DFT (PBEsol) gives HgPb2SnS4 in P2/m (remark: doubtful: the cell and its end members may not have kept one structure) an energy of mixing from Pb3SnS4 and Hg3SnS4 in the Cmmm structure of 30.34 meV/atom.